α-cristobalite SiO2(101) with 4.9 single silanols per nm², etch step (*NH)SiF3 + H2O(g) → *NH2 + SiF3(OH)(g) (H2O breaking the last Si-N back bond), 1.63 nm² cell
functional: rev-vdW-DF2//r²SCAN+rVV10
remark: not checked against measurements; a better way to the gas may need less
desorption energy of the gaseous product: 0.98 eV